Sb₂TeSe₂ [R-3m] was studied in HSE06+D3, where its calculated least direct gap equals 0.52 eV, its calculated band gap with spin-orbit coupling equals 0.20 eV, its density equals 6.53 g/cm³ and its energy above competing phases equals 46 meV/atom.